Computed values

Q: What does HSE06 give for Y₃RuO₆ (R3̄, #148)?
A: The calculated least direct gap is 2.21 eV.

Q: What does HSE06 give for Li₃NbS₄ (P4̄3m, #215)?
A: The calculated least direct gap is 4.06 eV.

Task: estimate the HSE06+D3 result for Ge3As2O9 (P63/m).
Answer: calculated least direct gap 5.34 eV, density 4.15 g/cm³ and energy above competing phases 74 meV/atom

Task: estimate the HSE06 result for SrMg₂N₂ (P3̄m1, #164).
Answer: calculated least direct gap 2.88 eV